Computed values

At the LC-ωPBE level, SiBi4Te7 [P-3m1] (-1.5% biaxial strain in the (0001) plane) shows a calculated E_g^dir of 4.813 eV.